{"formula": "amorphous InGaZnO4 generated with a cooling rate of 3 K/ps", "case": "13 O atoms (those within 4 Å of the defect) at interstitial H (charge -1; as H on metal; nearest metals Zn at 1.6 Å, Zn at 1.8 Å, Ga at 3.0 Å, Zn at 3.4 Å and Zn at 3.4 Å)", "xc": "DFT (r2SCAN)", "remark": "not checked against measurements; a learned potential made the glass; usually not the lowest form at this charge; includes a lasting rearrangement of the glass; without the cell's charged background, about 0.2 eV higher per unit of positive charge", "average defect-induced change in the initial-state O 1s binding energy of the same atoms [eV]": -0.06}